Computed values

La$_{11}$Co$_{5}$In (space group C2/m, no. 12) | r2SCAN | states at the Fermi level 0.74 per eV per atom